At the PBE level, Zr4CN3 [Pm-3m] shows a mixing enthalpy with respect to Fm-3m ZrN and Fm-3m ZrC of -29.40 meV per atom.
At the WC level, Zr8C7N [Fm-3m] (remark: doubtful: it includes the strain energy of another functional's geometry) shows a mixing enthalpy with respect to Fm-3m ZrN and Fm-3m ZrC of -22.76 meV per atom.
According to PBE, Zr4C3N [Pm-3m] (remark: doubtful: it includes the strain energy of another functional's geometry) has a mixing enthalpy with respect to Fm-3m ZrN and Fm-3m ZrC of -39.80 meV per atom.
At the LAK level, orthorhombic Zr3CN2 [Immm, #71] (remark: doubtful: it includes the strain energy of another functional's geometry) shows a mixing enthalpy with respect to Fm-3m ZrN and Fm-3m ZrC of -59.74 meV per atom.